According to r2SCAN meta-GGA, rutile magnesium fluoride (P4$_2$/mnm) has a magnetic moment per atom of 0.00 μB per atom. At the r²SCAN+U level, CaLaFeWO$_6$ (Pc) shows a heat of formation of -2.76 eV per atom. According to r2SCAN meta-GGA, InAl$_2$P$_3$ (Cc) has an exothermicity of the O$_2$ uptake reaction of 9.05 eV per molecule and a gravimetric O$_2$ uptake in the first step of 18.3 %. According to AFQMC on cohesion (with the RPA's size correction), In4AsP3 (I-42m) has an E$_{coh}$ (AFQMC) of 3.33 eV per atom and a fraction of the cohesive energy due to electron correlation of 49 %. According to r2SCAN meta-GGA, Na$_4$PbO$_4$ (sodium orthoplumbate) (P$\bar{1}$) has a calculated density of 4.34 g/cm³, a formation energy with respect to competing phases of 22 meV atom⁻¹ and a cohesive energy per atom of 3.49 eV per atom. At the r2SCAN meta-GGA level, Ta$_6$Si$_5$ (Ibam) shows a G-modulus of 118 GPa and a Young's modulus (Y) of 300 GPa. At the HSE06 hybrid DFT level, SrBr2 (Pnma) shows a calculated direct gap E$_g$^dir of 5.64 eV. At the r2SCAN meta-GGA level, Hf$_3$GeO$_8$ (I$\bar{4}$2m) shows a magnetic moment per atom of 0.00 μB per atom. At the r2SCAN meta-GGA level, a (1 0 $\bar{1}$)-oriented surface of Fe$_3$Ir$_8$ (C2/m) shows a workfunction of 4.57 eV. According to derived from VASP (r²SCAN) and from the RPA on formation and cohesion (on r²SCAN's orbitals), HfPtAl (P$\bar{6}$2c) has an absolute deviation of the functional's formation energy E$_f$ from the RPA value of 0.08 eV per atom. According to diffusion Monte Carlo on cohesion (with LDA's fixed nodes), Cs$_3$Ca$_2$Cl$_7$ (I4/mmm) has a cohesive energy E$_{coh}$ from diffusion quantum Monte Carlo of 3.91 eV per atom. At the r²SCAN+rVV10 level, Bi$_3$InSe$_6$ (Pm) shows a G-modulus of 18 GPa and a Young's modulus (Y) of 46 GPa. At the diffusion Monte Carlo on cohesion (with LDA's fixed nodes, against r²SCAN+rVV10) level, Sr4N2IBr (R-3m) shows a DMC correction to E$_{coh}$ of -0.18 eV per atom. According to derived from our DFT code (r²SCAN) and from the RPA on formation and cohesion (on r²SCAN's orbitals), La3PdIn (Pm-3m) has an absolute deviation of the functional's formation energy E$_f$ from the RPA value of 0.206 eV per atom. At the r²SCAN+D4 level, C$_{15}$H$_{14}$ON$_2$ (P$\bar{1}$) shows a G-modulus of 5 GPa and a Young's modulus (Y) of 13 GPa. According to r2SCAN meta-GGA, a (3 3 1)-oriented surface of Zr$_8$Bi (Cmcm) has a workfunction of 3.81 eV. According to HSE06 hybrid DFT, rock-salt thulium nitride (remark: 4f levels left out) has a calculated band gap of 1.00 eV. At the HSE06 hybrid DFT level, Al$_2$AsP (P$\bar{4}$m2) shows a calculated direct gap E$_g$^dir of 2.12 eV. According to r²SCAN+U, MnFe$_3$O$_5$ (Cmcm) has a heat of formation of -1.69 eV per atom. According to r2SCAN meta-GGA, BaCa$_2$O$_3$ (P$\bar{3}$m1) has a heat of formation of -2.99 eV per atom. At the r2SCAN meta-GGA level, Ti3Be2Si3 (Cmcm) shows a calculated density of 3.95 g/cm³, a formation energy with respect to competing phases of 26 meV atom⁻¹, a cohesive energy per atom of 5.07 eV per atom and a total density of states (TDOS) at E$_F$ of 0.29 per eV per atom. At the r²SCAN+U level, Li$_5$Fe$_4$Si$_6$O$_{20}$ (P1) shows a calculated band gap of 0.74 eV. According to r2SCAN meta-GGA, a (0 2 1)-oriented surface of Ir$_4$ZnAl$_3$ (Pmmm) has a surface formation energy of 2.58 J/m². According to PBEsol+DMFT at 600 K with a fixed double counting, paramagnetic, L10 manganese aluminum has a DMFT gap in the paramagnetic phase of 0.0 eV, an equal-time local moment from DMFT of 2.992 Bohr magnetons and a DMFT persistent local moment of 2.60 Bohr magnetons. According to r2SCAN meta-GGA, Hf4C2O (C2/m) has a magnetic moment per atom of 0.00 μB per atom. At the r²SCAN+rVV10 level, Cd$_4$Se$_3$S (Pmn2$_1$) shows a calculated density of 5.42 g/cm³, a formation energy with respect to competing phases of 2 meV atom⁻¹ and a cohesive energy per atom of 2.80 eV per atom. At the r2SCAN meta-GGA level, NaPd$_5$Si$_2$ (I4/mmm) shows a heat of formation of -0.40 eV per atom. According to OFR2, Fe4AlGe (P3m1) has a heat of formation of -0.13 eV per atom. According to diffusion Monte Carlo on cohesion (with LDA's fixed nodes), Li$_2$B$_2$S$_5$ (Cmcm) has a cohesive energy E$_{coh}$ from diffusion quantum Monte Carlo of 4.18 eV per atom. At the r²SCAN with independent particles and HSE06's gap, where absorption reaches 1 per μm level, orthorhombic CaHfO3 (Pnma) (gap: HSE06, wavelength: 257, thickness: 500) shows an absorption onset (α = 1 μm⁻¹) of 6.28 eV. According to r2SCAN meta-GGA, the (150) surface of Zr2Ru5Si3 (Cmc21) has a workfunction of 4.18 eV. According to r2SCAN meta-GGA, PbRuF6 (P-1) has a mean atomic volume of 15.5 Å³ per atom.